Simulation summary

According to r2SCAN+SOC, Pt<sub>4</sub>Zn<sub>3</sub>Al (I4/mmm, tetragonal) has a ΔE<sub>f</sub> of -0.72 eV per atom.
According to PET-OMat-S (machine-learned potential), cubic FeZrF<sub>6</sub> has an atomic volume of 17.4 Å3/atom.
At the HSE06 level, MgCdHgS<sub>3</sub> (Imm2, orthorhombic) shows an atomic volume of 24.7 Å3/atom.
According to PBEsol, BaNiGe<sub>3</sub> (I4mm, tetragonal) has a D(E) averaged from about 0.2 eV below to about 0.2 eV above E<sub>F</sub> of 0.352 states/eV per atom.
At the rVV10 level, Co2Cu3Ni3 (Pm) shows a calculated band gap of 0.00 eV.
According to MACE-MPA-0 (machine-learned potential), Ag<sub>2</sub>HgSiS<sub>4</sub> (Pmn2<sub>1</sub>, orthorhombic) (-4.5% equibiaxial strain in (001)) has an elastic strain energy of 22.12 meV per atom and an average in-plane normal stress (+ tensile, − compressive) of -3.224 GPa.
According to RPA@PBEsol, 1T-vanadium ditelluride (NM calculation) (remark: doubtful: it includes the strain energy of another functional's geometry) has a ΔE with respect to the FM-initialized state of -5.52 meV per V atom.
At the HSEsol level, MgAu<sub>5</sub>Sn (P4/mmm, tetragonal) shows a frequency of the lowest Γ-point optical mode (negative values denote imaginary frequencies) of 54.27 cm⁻¹.